Calculated properties

1. pristine RuAl(110), surface Al atom (bonded to 6 Ru and 4 Al, and to F and C of the adsorbate; level with the adsorbate-free surface's top heavy atom) beside reacted hexafluorobutadiene (split into 3 × F (on Al and Ru) and C4F3 (on Al and Ru)), θ = 1.00 nm⁻²: r2SCAN ΔSCF on r2SCAN+rVV10 geometries (remark: its lab check passed, but had no case like this; other products may be lower) ΔE_B(Al 2p3/2) relative to the substrate line 1.20 eV, initial-state term of ΔE_B(Al 2p3/2) relative to the substrate line 1.01 eV, Al 2p3/2 XPS shift due to final-state effects, measured from the substrate's own peak 0.19 eV
2. clean (0001)-oriented α-Al₂O₃ surface, surface Al atom (bonded to 3 O, and to I of the adsorbate; 0.4 Å above the adsorbate-free surface's top heavy atom; one of 3 alike) beside reacted HfI4 (split into HfI3 (on Al and O) and I (on Al)), θ = 0.73 nm⁻²: PBEsol ΔSCF on r2SCAN+rVV10 geometries (remark: its lab check passed, but had no case like this; other products may be lower) ΔE_B(Al 2p3/2) relative to the substrate line 0.42 eV
3. pristine NiAl(110), surface Al atom (bonded to 6 Ni and 3 Al, and to F of the adsorbate; 0.1 Å above the adsorbate-free surface's top heavy atom) beside reacted ClF3 (split into Cl (on Al and Ni) and 3 × F (on Al)), θ = 1.08 nm⁻²: RPBE ΔSCF on r2SCAN+rVV10 geometries (remark: its lab check passed, but had no case like this; other products may be lower) ΔE_B(Al 2p3/2) relative to the substrate line 0.46 eV
4. AlN(0001) with 0.75 F per top-layer Al atom, surface Al atom (bonded to 3 N, and to Cl of the adsorbate; 1.7 Å below the adsorbate-free surface's top heavy atom) beside reacted AlCl3 (split into AlCl2 (on Al and F) and Cl (on Al)), θ = 1.00 nm⁻²: PBEsol ΔSCF on r2SCAN+rVV10 geometries (remark: its lab check passed, but had no case like this; the slab has an unscreened polarization field; the slab's own field lowers the top's lines by roughly 0.55 eV against the substrate's; other products may be lower) ΔE_B(Al 2p3/2) relative to the substrate line -0.15 eV